Computed values

1. monoclinic Sr$_{6}$Bi$_{3}$IBr$_{2}$ [C2/m]: optB88-vdW theoretical bandgap 0.53 eV
2. orthorhombic Zr$_{3}$NiO [Cmcm], +2% (001) biaxial strain: HISS theoretical bandgap 0.00 eV
3. CuPt-ordered Ga$_{0.5}$Al$_{0.5}$As: GW (G0W0 from PBE) theoretical bandgap 0.65 eV
4. hexagonal SrMg$_{5}$ [P6/mmm], at the lattice parameters of SrIn$_{5}$: HSE theoretical bandgap 0.00 eV